Calculated properties

According to BLYP, PtRuNa4Sb4 in C2/m has a formation energy per atom of -0.33 eV atom⁻¹. According to DFT (PBEsol), Sn7Pt3 in Im-3m has a formation energy per atom of -0.35 eV atom⁻¹. According to DFT (PBEsol), YScN2 in P4/mmm has a formation energy per atom of -1.90 eV atom⁻¹. According to r2SCAN meta-GGA, Pt4YLaGe4 in P4mm (remark: doubtful: it includes the strain energy of another functional's geometry) has a formation energy per atom of -1.00 eV atom⁻¹. At the DFT (PBE) level, Ni2CoO3 in P-3m1 (remark: doubtful) shows a formation energy per atom of -0.53 eV atom⁻¹. At the PET-OMAD-S (machine-learned potential) level, VZrSi2 in Pmc21 shows a formation energy per atom of -0.65 eV atom⁻¹. According to WC, TiMo3N4 in P2/m has a formation energy per atom of -1.13 eV atom⁻¹. According to AM05, AlY5P6 in P-6m2 (remark: doubtful: it includes the strain energy of another functional's geometry) has a formation energy per atom of -1.10 eV atom⁻¹.